First-principles data

Ag1 Sr2 Zn1 (space group P4/mmm, tetragonal), (1 1 0) face, 8.2 Å thick film / HSE12 / computed bandgap energy: 0.00 eV
P1 S2 Ti2 (space group R3̄m, rhombohedral), two-dimensional crystal, 3 ML / r2SCAN / computed bandgap energy: 0.00 eV
Ni2 Rh1 Te6 (space group P3̄1m, trigonal), (112̄0) face, 13.4 Å thick film / HSE06 / computed bandgap energy: 0.00 eV
Cr2 O8 Rb2 Sr1 (space group R3̄m, rhombohedral) / MN12-SX / computed bandgap energy: 4.58 eV
Cu1 Hf1 Pt2 (space group I4/mmm, tetragonal), (1 0 0) face, 4.0 Å thick film / PBEsol / computed bandgap energy: 0.00 eV
Cd1 Cl4 K2 (space group C2/m, monoclinic) / HSE06 / computed bandgap energy: 4.96 eV
Au1 P1 Sr1 (space group P6₃/mmc, hexagonal), (112̄0) face, 6.5 Å thick film / sX-LDA / computed bandgap energy: 0.22 eV
Pd3 Pt4 Ru1 (space group I4/mmm, tetragonal), (1 0 0) face, 7.7 Å thick film / HSE06 / computed bandgap energy: 0.00 eV
Pb4 S1 Se3 (space group P2₁/m, monoclinic), (0 0 1) face, 12.1 Å thick film / HSE06 / computed bandgap energy: 1.58 eV
Co2 Cr1 (space group Cmcm, orthorhombic), (0 0 1) face, 9.8 Å thick film / PBEsol+DMFT / computed bandgap energy: 0.00 eV
Pd2AsTe (space group P21/c), (001) surface, 8.6 Å film / HSE12s / computed bandgap energy: 0.00 eV
AgZnPO₄ (silver zinc phosphate) (space group I4̄, tetragonal) / HSEsol / computed bandgap energy: 3.71 eV
Cd1 In1 P1 Se1, (112̄0)-oriented slab, ~8 Å thick, indexed on the ordered crystal's axes / HISS / computed bandgap energy: 2.47 eV
SrVCoP2 (space group I-4m2), (100) surface, 3.8 Å film / HSE06 (remark: doubtful) / computed bandgap energy: 0.93 eV
Ga2 In1 Se2 Te1 (space group Cm, monoclinic), two-dimensional crystal, thickness 1 layer / HSE12s / computed bandgap energy: 2.06 eV
Fe1 Pd8 (space group I4/mmm, tetragonal), (1 0 0) face, 8.2 Å thick film / HSE06 / computed bandgap energy: 0.00 eV
Cr2 Si2 Yb1 (space group I4/mmm, tetragonal) / LDA (remark: 4f levels left out) / computed bandgap energy: 0.00 eV
RbCl2F (space group P4/mmm) / HSE06 / computed bandgap energy: 4.29 eV
As2 La1 Mg1 Ni2 (space group P3̄m1, trigonal) / PBEsol / computed bandgap energy: 0.00 eV
Ba3 Ca1 Sr3 (space group P6₃/m, hexagonal), (0001) face, 13.7 Å thick film / PBEsol / computed bandgap energy: 0.00 eV
SnGe2 (space group Cmcm) / r2SCAN+SOC / computed bandgap energy: 0.00 eV
Hf1 Nb1 S8 Sn2 (space group Pm, monoclinic) / HSE06+D3(BJ) / computed bandgap energy: 0.00 eV
C3 Si2 Ti1 (space group P3m1, trigonal) / sX-LDA / computed bandgap energy: 1.64 eV
As1 Hf1 Os1 (space group P6̄2m, hexagonal), (101̄0) face, 16.9 Å thick film / r2SCAN / computed bandgap energy: 0.00 eV; vs observed: bulk As1 Hf1 Os1 (C22 (Fe2P type), P-62m): band gap 0 eV (a metal, no gap)